Q: What does r2SCAN+rVV10 give for polar orthorhombic (Pca21) HfO2 with N on 3.12% of the anion sites and compensating vacancies on 1.56% of the O sites ((001) film at 0% biaxial strain, Hf32O61N2 cell)?
A: The Q_Bader(Hf), mean is 2.72 e, the Q_Bader(O), mean is -1.37 e and the Q_Bader(N), mean is -1.74 e.

Q: What does r2SCAN+rVV10 give for the etch step (*Ge)GeHF2 + HCl(g) → *GeH + GeHClF2(g) (HCl breaking the last Ge-Ge back bond) on Ge(111) surface with each topmost Ge atom bonded to one H atom (1.25 nm² supercell) (remark: its k-points omit Γ, so the gap may be too wide)?
A: The highest occupied orbital energy of the initial slab on the absolute vacuum scale is -5.08 eV, the position of the slab's lowest empty level prior to reaction, with the vacuum level set to zero is -3.60 eV and the E_HOMO − E_vac of the slab (after the step, any gaseous product desorbed) is -4.69 eV.

Q: What does PBEsol on HSE06 geometries give for the Ti_Ga–F_O pair in β-gallium sesquioxide (C2/m) (charge +1, spin 1/2, on the O site with 3 Ga at a mean 1.91 Å and the Ga site with 6 O at a mean 2.00 Å, about C1 symmetry, nucleus: F with 1 Ga at 1.93 Å and 1 Ti at 2.14 Å, part of the defect, 2.14 Å from the atom with the most spin)?
A: The local spin population from Voronoi analysis is 0.021 electrons.

Task: estimate the r2SCAN+rVV10 result for tin-doped rocksalt Zn₀.₆₇Mg₀.₃₃O, dopant site fraction 4.17%, compensating cation-vacancy site fraction 4.17% (σ = 0, single SQS configuration, Zn₂₈Mg₁₆Sn₂O₄₈).
Answer: effective coordination number of Zn 5.8, average bond distance of Zn to its bonded neighbors 2.124 Å, effective coordination number of Mg 5.9, average bond distance of Mg to its bonded neighbors 2.100 Å, effective coordination number of Sn 5.9 and average bond distance of Sn to its bonded neighbors 2.059 Å

Task: estimate the r2SCAN meta-GGA result for Si on La's site next to Si on La's site in hexagonal La2O3 (P-3m1) (charge 0, atom: Si with 4 O at 1.64 to 1.67 Å, part of the defect).
Answer: ground-state Bader charge of Si 3.15 e

Q: What does HSE06 on r2SCAN geometries give for an O atom (bonded to 1 Ga and 3 Zn; 2.71 Å from the defect) at an O vacancy holding one H (charge +1; as H on metal; the missing O was bonded to 1 Ga and 2 Zn; nearest metals Zn at 1.7 Å, Zn at 1.9 Å, Ga at 2.4 Å, Zn at 2.8 Å and Zn at 2.8 Å) in amorphous gallium zinc oxide with an atomic Ga:Zn ratio of 1:5 (remark: such values missed their lab check; a learned potential made the glass)?
A: The ¹⁷O quadrupolar coupling constant C_Q is -3.08 MHz.

Task: estimate the HSE06 ΔSCF on r2SCAN+rVV10 geometries result for a C atom (in C7H11HfN; bonded to H, 2 C and Hf; one of 5 alike) of the adsorbed product of the step O-H* + O-Hf(C5H5)(NMe2)2* → (O)2Hf(C5H5)(NMe2)* + HNMe2 (earlier: HfCp(NMe2)3 binds at O-H and loses NMe2 as HNMe2) on non-crystalline HfO₂ carrying 6.7 OH per nm² of surface (surface concentration Γ = 0.84 nm⁻²) (remark: not checked against measurements; one small patch, and a learned potential made the glass; the product may have lower forms).
Answer: carbon 1s core-electron binding energy shift (ΔCEBE) relative to C bonded to H, 2 C and Hf in tris(dimethylamino)cyclopentadienyl hafnium vapor -0.74 eV

Q: What does HISS give for Pᵢ in zinc-blende indium monophosphide (F4̄3m) (net magnetization 0 μB (q = +3), 1 μB (q = +2)) (remark: one charge is never the lowest (negative U); one vibration describes it poorly; such values missed their lab check)?
A: The Huang–Rhys S of the final charge state +3 after a vertical transition at the geometry of charge state +2 is 26, the energy of the effective phonon mode at charge +3, 1D configuration coordinate for the +3/+2 transition is 24 meV, the Huang–Rhys S of the final charge state +2 after a vertical transition at the geometry of charge state +3 is 46, the energy of the effective phonon mode at charge +2, 1D configuration coordinate for the +3/+2 transition is 19 meV and the free-to-bound emission linewidth at 0 K (electron capture in charge state +3) is 0.19 eV.